First-principles data

Ba2PdS3 (space group Immm), (011) surface, ending in half a plane of S over Pd by r2SCAN+rVV10 -> work function 5.28 eV
monoclinic O₂Zr (space group P2₁/c), yttrium–calcium complex (Y_Zr–Ca_Zr) by DFT-r2SCAN -> metastable transition level above valence band (-2/-3) 0.48 eV